## 4H-SiC (P63mc), Au on Si's site, 4H polytype, charge -1, spin 1, on the hexagonal site of Si, about Cs symmetry, nucleus: C with 3 Si at 1.82 to 1.85 Å and 1 Au at 2.13 Å, 2.13 Å from the atom with the most spin
HSE06 results
remark: the ground state is unsure
isotropic HFCC for ¹³C: 17.4 MHz
dipolar ¹³C hyperfine coupling constant T (A∥ = a_iso + 2T): 13.6 MHz
spin density integrated over the atom's Voronoi cell: 0.312 electrons
spin-up minus spin-down s occupation in the atom's PAW sphere: 0.010 electrons
p contribution to the site's PAW-sphere spin magnetisation: 0.168 electrons

## AlH3F* → AlH2F* + H* on Al/Ru-terminated RuAl(110)
harmonic transition-state theory on RPBE//rev-vdW-DF2 results
remark: the barrier may be too low, as DFT didn't follow the whole path
base-10 logarithm of the forward reaction rate constant in s⁻¹ at 200 °C: 12.7
base-10 logarithm of the forward reaction rate constant in s⁻¹ at 300 °C: 12.8
base-10 logarithm of the forward reaction rate constant in s⁻¹ at 400 °C: 12.9
log10 of the backward rate constant in site⁻¹ s⁻¹ at 300 °C and unit coverages: 2.6

## a-InGaZnO (In:Ga:Zn = 5:1:3), O atom (neighbours Ga at 1.90 Å (which has 4 O), Zn at 1.91 Å (4 O), In at 2.13 Å (6 O), Ga at 2.25 Å (5 O)), no defects, quench #6, broadening = 1 eV, energy calibrated to expt. ZnO peak
LAK with a full core hole on r2SCAN geometries results
remark: not checked against measurements; a learned potential made the glass
O K-edge XAS peak cross-section (1st of 2 peaks): 0.95 Mb
X-ray absorption cross-section σ at the 2nd of 2 O K-edge peaks: 1.17 Mb

## the reaction MoOF4* + Al* → MoOF3* + AlF* on Mo(110) precovered with 14.3 Al per nm², 1.12 nm² cell
harmonic transition-state theory on RPBE//rev-vdW-DF2 results
remark: an adsorbed state may be short-lived; it may split as it lands; the saddle has no imaginary mode on a rigid slab; may be too fast, as any rise to the separated fragments isn't counted
log10 of the forward rate coefficient in s⁻¹ per surface site at 200 °C, for unit coverages of the reactants: 6.5
log10 of the forward rate coefficient in s⁻¹ per surface site at 300 °C, for unit coverages of the reactants: 7.6
log10 of the forward rate coefficient in s⁻¹ per surface site at 400 °C, for unit coverages of the reactants: 8.4

## silicon-rich hydrogenated amorphous silicon nitride (SiN:H) with 13% H (modelled as Si52N56H16), reaction Si-H + HBr → Si-Br + H2 of one molecule with one Si-H bond, at one 1.48 Å bond picked as typical, with the attacked Si bonded to 1 H, 2 N and 1 Si, and the leaving H to 1 Si
r2SCAN+rVV10 results
remark: barely checked against measurements; the glass is a bond-switching model; other bonds change too; probably about 0.2 eV too low, to judge by coupled cluster on molecules; the highest of 3 saddles; the molecule is no longer intact at the start; a higher saddle may lie on the way
transition-state energy above the molecule's lowest state beside the bond: 1.94 eV

## first intermediate in the aqueous cleavage of the Si-O bond of Si(CH3)F2-OSiH3 (a cluster model of a low-k organosilicate) by acid hydrolysis with H3O⁺, 3 further explicit waters, etchant at 1 mol/L, associative path; at this point: adduct
ωB97M-V/SMD//B3LYP-D4 results
Wiberg bond order (WBO) of the silicon–oxygen bond to the leaving group: 0.67
intrinsic atomic orbital partial charge on the central silicon atom: 1.89 e
intrinsic atomic orbital (IAO) charge of the departing oxygen: -0.98 e

## MFM capacitor of tetragonal (P4mm) KNbO3 (001) with its Ru-terminated RuAl(001) top and bottom electrodes shorted, film of 16 cation layers, bottom termination NbO2, top termination KO, CsCl-structure RuAl electrodes matched to the film lattice, ideal abrupt interfaces, single-domain, P directed toward the bottom interface
TASK on r2SCAN+rVV10 geometries results
remark: the same calculation in HSE06 missed its lab check; the electrode is strained by up to 5.8%; sensitive to the k-mesh; carriers spilled into the film in r2SCAN+rVV10, so barriers and fields reflect a pinned band edge, not the interface
n-type Schottky barrier with polarisation pointing away from the interface: 0.22 eV
n-type Schottky barrier with polarisation pointing towards the interface: -0.38 eV
hole barrier height for polarization directed away from the interface: 2.22 eV
hole barrier height for polarization directed toward the interface: 2.82 eV

## As2Se3 (amorphous), one NH3 molecule, diffusion bottleneck in a single cell, its center 2.41 Å from the closest atom of the guest-free glass, closest contact d(H–Se) = 2.35 Å
transition-state theory on r2SCAN+rVV10 results
remark: not checked against measurements; a learned potential made the glass; may hold only below about 10^4 Pa; a lower path may be missing; uncertain by an order of magnitude or more; a real film may be far more permeable
log10 of that cell's dilute-gas permeability in mol/(m s Pa) at 25 °C: -22.7

## one additional N atom incorporated in an amorphous Ru70Ta30 matrix, averaged over structural models, ZPE neglected
r2SCAN results
remark: not checked against measurements; for H in metallic glasses such barriers are mostly above the measured ones; a learned potential made the glass
permeation activation energy (per atom, referenced to gas-phase N2): 0.59 eV

## low-cristobalite SiO2(101) (single-silanol coverage: 4.9 nm⁻²), band of the O-H stretch of OH bonded to Si (2 modes per cell) at the reacting site before the step O-SiMe3* + AlCl3 → O-AlCl2* + SiMe3Cl (earlier: SiMe3(NMe2) binds at O-H and loses NMe2 as HNMe2), 1.6 nm² per periodic cell
rev-vdW-DF2 results
remark: not checked against measurements
IR intensity per cell with the field normal to the surface: 31 km/mol

## rutile cell of 16 TiO2 formula units with 1 Ti replaced with Er and 1 H inserted interstitially, relaxed to zero stress, lowest-energy configuration sampled, SG P1
HSE06 on r2SCAN+rVV10 geometries results
remark: not checked against measurements; the rutile cell can't hold a distortion that may lower it; 4f levels left out
theoretical E_gap: 3.49 eV

## amorphous Ga-Zn oxide (Ga:Zn = 5:1), Ga atom (bonded to 4 O; to 5 O without the defect; 2.43 Å from the defect) at an O vacancy (charge 0; the missing O was bonded to 2 Ga and 1 Zn; nearest metals Ga at 1.3 Å, Zn at 1.8 Å, Ga at 2.4 Å, Ga at 2.9 Å and Zn at 3.5 Å)
LAK on r2SCAN geometries results
remark: such values missed their lab check; a learned potential made the glass; the sign means little, as η is near 1
C_Q(⁷¹Ga): -16.6 MHz

## a-InGaZnO (In:Ga:Zn = 2:3:1), In atom (bonded to 4 O and 1 H; to 5 O without the defect; 1.88 Å from the defect) at interstitial H (charge -1; as H on metal; nearest metals Ga at 1.7 Å, In at 1.9 Å, Ga at 2.8 Å, Ga at 3.0 Å and Ga at 3.0 Å)
r2SCAN results
remark: such values missed their lab check, which had only other elements; a learned potential made the glass; usually not the lowest form at this charge
QCC C_Q for In-115: 239 MHz
electric-field-gradient (EFG) asymmetry η: 0.25

## the gas-phase dissociative electron attachment e⁻ + Co(CO)2(NO)(NMe3) → Co(CO)2(NMe3) + NO⁻
ωB97M-V//ωB97X-D3(BJ) results
remark: not checked against measurements; spin-contaminated
reaction threshold energy from thermochemistry at 0 K: 1.72 eV

## gas-phase dissociative electron attachment e⁻ + ScH(iPr)2 → Sc(iPr)2⁻ (rearranged) + H
r2SCAN-D4//ωB97X-D3(BJ) results
remark: not checked against measurements
reaction threshold energy from thermochemistry at 0 K: 2.55 eV

## Zn2SnO4 (P4122) with Ga on 12.5% of the Zn sites (3.1×10²¹ cm⁻³), periodic array of neutral dopants, site beside 6 O, at the undoped r2SCAN lattice, site symmetry 2, no spin-orbit coupling
TASK on r2SCAN geometries results
remark: not checked against measurements; another form is close in energy, and other methods may prefer it; the valence band edge is ill-defined
valence band edge shift due to doping (lowest split component): -1.197 eV
weight of the lowest split VBM level in the spectral function: 8 %
doping-induced shift of the second-lowest sublevel of the split valence band edge: -0.109 eV
second-lowest-sublevel spectral weight of the split valence band edge Ev: 49 %
energy shift with doping of the third-lowest level split from the valence band edge: 0.045 eV
spectral weight of the third-lowest component of the split valence band edge: 26 %

## Si0.5Ge0.5(100)-(2×1):Cl surface with one Cl bonded to each dimer atom, one impact of a neutral 15 eV Ar atom, vertical incidence, aimed 0.1 Å from the highest Si, line passing 0.64 Å from an Cl at z = +1.9 Å and 0.10 Å from an Si at z = 0 (z up from the top), slab 0 K
r2SCAN molecular dynamics results
remark: not checked against measurements; a longer run might end differently; one trajectory, not a mean
N_broken, slab bonds still broken between remaining atoms after relaxing: 4
number of new bonds in the slab between the atoms that remain, after relaxing: 3

## SiO2 on Si0.5Ge0.5(001) strained to Si, Si dangling bond (backed by two Si and one Ge, a centre of the Pb family) near the interface, 0.9 Å into the Si0.5Ge0.5 from interface 1, total charge 0, reaction: Si-H → bare Si + H in a nearby bond
HSE06 + transition-state theory with a kT/h prefactor results
remark: one path at one site in one model; more than one step, with one saddle converged; this method missed its lab check
log10 kf (kf in s⁻¹, ZPE-corrected) at 125 °C: -18.8
log10 kf (kf in s⁻¹, ZPE-corrected) at 400 °C: -5.6

## amorphous Ga-Zn oxide (Ga:Zn = 1:5), Zn atom (bonded to 4 O at 1.98 to 2.04 Å) (the lower in coupling of 2 such), defect-free, quenched sample 6
LAK on r2SCAN geometries results
remark: such values missed their lab check; a learned potential made the glass
⁶⁷Zn quadrupole coupling constant (C_Q): 22.4 MHz

## gas-phase protolysis Ta(N(CH3)2)5 + CH3CH(CH3)OH → Ta(CH3CH(CH3)O)(N(CH3)2)4 + HN(CH3)2
PBE0-D3(BJ)//ωB97X-D3(BJ) results
remark: the same calculation in ωB97M-V missed its lab check on transition metals' reaction enthalpies
reaction enthalpy ΔHr (298 K): -64.2 kJ/mol

## a-InGaZnO (In:Ga:Zn = 1:3:2), O atom (bonded to 2 Ga and 1 Zn; 1.67 Å from the defect) at interstitial H (charge +1; as a hydroxyl; nearest metals Ga at 2.4 Å, Ga at 2.5 Å, Ga at 2.5 Å, Zn at 2.6 Å and In at 3.1 Å)
r2SCAN results
remark: not checked against measurements; a learned potential made the glass; without the cell's charged background, about 0.2 eV higher per unit of positive charge; with the core hole its sign may differ
O 1s XPS binding energy shift (initial-state approximation) referenced to the mean of all O sites in the defect-free film: 0.74 eV
defect-induced initial-state shift in the O 1s binding energy of the same atom: 0.60 eV

## Bi substituting for Cu at the Σ9 (221)[1-10] symmetric tilt grain boundary in fcc Cu, one Bi atom per 0.39 nm² of boundary, pulled along its normal at 0 K with the lateral lattice held, 80-site bicrystal 5.1 Å across at its narrowest with boundaries 12 Å apart, strain counted from the clean bicrystal's length, tension positive
PBEsol results
normal stress at 0% elongation: -5.7 GPa
normal stress at 3% elongation: -0.8 GPa
normal stress at 6% elongation: 3.8 GPa
normal stress at 9% elongation: 8.0 GPa
normal stress at 12% elongation: 9.9 GPa
normal stress at 15% elongation: 13.0 GPa

## InAl3P4 (P-43m), Cr on In's site, an ordered alloy
r2SCAN with HSE06 band edges results
remark: this method missed its lab check on levels
ZPL (h⁺ capture at q = -1): 1.52 eV
Franck-Condon shift dFC for capture of a hole by a center of charge -1: 0.19 eV
mean energy of the phonons coupled to hole capture by a centre of charge -1: 37 meV
lower limit of the Huang-Rhys parameter for hole capture at q = -1: 5.1
crossing-point barrier for nonradiative multiphonon hole capture by the center in charge state -1: 2.35 eV
emission FWHM at 300 K for hole capture in charge state -1: 0.25 eV

## WC (P-6m2), Ar migration by the interstitial mechanism, at rest Ar takes a site of C and pushes that atom out, at the highest saddle for diffusion in three dimensions, Ar next to 5 W and 4 C, host C displaced off the lattice sites
r2SCAN results
lower Ar vibrational frequency ħω normal to the jump path in a rigid host lattice: 56 meV
higher vibrational energy ħω of Ar perpendicular to the migration path (host atoms fixed): 74 meV